Computed values

crystal & symmetry & case & method & remark & result \\
\hline
Zn4SeS3 & P-43m & Hf on Zn's site, an ordered alloy & r2SCAN with HSE06 band edges & spin-orbit coupling matters here, and is left out; less sure for a partly filled d or f shell; the host's gap may be too narrow & (+/2+) thermodynamic transition level above the valence band edge 2.04 eV; (+/2+) thermodynamic transition level below the conduction band edge 1.00 eV; (0/+) thermodynamic transition level above the valence band edge 2.52 eV; donor ionization energy (0/+) 0.51 eV \\
Cl adatom defect in free-standing monolayer SnO & - & - & rev-vdW-DF2 & the electrons may not be bound; an unsure charge correction; such values missed their lab check & (2-/-) thermodynamic transition level above the valence band edge 3.90 eV; (2-/-) thermodynamic transition level below the conduction band edge -0.85 eV; (-1/-2) transition level referenced to vacuum -1.68 eV \\
rutile (titania) & - & Co substitutional on Ti (CoTi), total magnetic moment 3 μB for q = +2 and 2 μB for q = +1 & HISS & the same atoms are lower as another defect; one charge is never the lowest (negative U); depends on the cell's size; the host itself traps this carrier about as well; this method missed its lab check & (+/2+) thermodynamic transition level above the valence band edge 1.04 eV; (+/2+) thermodynamic transition level below the conduction band edge 3.11 eV \\
ordered Ga₀.₇₅Al₀.₂₅P & P4̄3m, #215 & Ta substitutional on Ga (TaGa), alloy with an ordered atomic arrangement & r2SCAN with HSE06 band edges & spin-orbit coupling matters here, and is left out; less sure for a partly filled d or f shell; a charge may not be stable & acceptor ionization energy (-/0) 2.19 eV; (-/0) thermodynamic transition level below the conduction band edge 0.10 eV \\
Al4Sb3As & P-43m & interstitial H, an ordered alloy & r2SCAN+rVV10 with HSE06 band edges & a lower state may be missing; spin-orbit coupling matters here, and is left out & (-/+) thermodynamic transition level above the valence band edge 0.60 eV; (-/+) thermodynamic transition level below the conduction band edge 0.82 eV \\
In3AlAs4 & P-43m & Re on In's site, an ordered alloy & DD-RSH-CAM & spin-orbit coupling matters here, and is left out; less sure for a partly filled d or f shell & (0/+) thermodynamic transition level above the valence band edge 0.56 eV; donor ionization energy (0/+) 0.59 eV \\
alpha-aluminum oxide & - & N substitutional on O (NO), total magnetic moment 1 μB for q = +4 and 0 μB for q = +3 & r2SCAN meta-GGA & it has rearranged away from the named sites; the same atoms are lower as another defect; an unsure charge correction; one charge would lose its carrier to a band; this method missed its lab check & (3+/4+) thermodynamic transition level above the valence band edge -0.60 eV; (3+/4+) thermodynamic transition level below the conduction band edge 7.75 eV \\
Nb on W's site beside C on Se's site in free-standing monolayer 2H-WSe₂ & - & - & r2SCAN+rVV10+SOC & such values missed their lab check & (2-/-) thermodynamic transition level above the valence band edge 1.79 eV; (2-/-) thermodynamic transition level below the conduction band edge -0.38 eV; (-1/-2) transition level referenced to vacuum -3.30 eV \\
Al on Mo's site beside a vacancy of S in free-standing monolayer 2H-MoS2 & - & - & r2SCAN+rVV10 & such values missed their lab check & (0/+) thermodynamic transition level above the valence band edge 0.02 eV; donor ionization energy (0/+) 1.75 eV; (+1/0) transition level referenced to vacuum -6.14 eV; acceptor ionization energy (-/0) 0.96 eV; (-/0) thermodynamic transition level below the conduction band edge 0.81 eV; (0/-1) transition level referenced to vacuum -5.20 eV \\
rhombohedral yttrium oxyfluoride & - & Pd substitutional on Y (PdY) & HSE06 hybrid DFT & less sure for a partly filled d or f shell; a charge may not be stable; the host's gap may be too narrow & (0/+) thermodynamic transition level above the valence band edge 1.35 eV; donor ionization energy (0/+) 5.29 eV; acceptor ionization energy (-/0) 1.57 eV; (-/0) thermodynamic transition level below the conduction band edge 5.07 eV \\
InAlP2 & P-4m2 & Cd on In's site & HSE06 hybrid DFT & may be too deep; not checked against measurements & acceptor ionization energy (-/0) 0.28 eV; (-/0) thermodynamic transition level below the conduction band edge 1.99 eV \\
tetragonal BTO & - & Rh substitutional on Ba (RhBa) & HSE06 hybrid DFT & the perfect host is probably unstable at 0 K; less sure for a partly filled d or f shell; the host's gap is unsure & (+/2+) thermodynamic transition level above the valence band edge 0.69 eV; (+/2+) thermodynamic transition level below the conduction band edge 2.65 eV; (0/+) thermodynamic transition level above the valence band edge 1.86 eV; donor ionization energy (0/+) 1.49 eV; acceptor ionization energy (-/0) 2.52 eV; (-/0) thermodynamic transition level below the conduction band edge 0.83 eV \\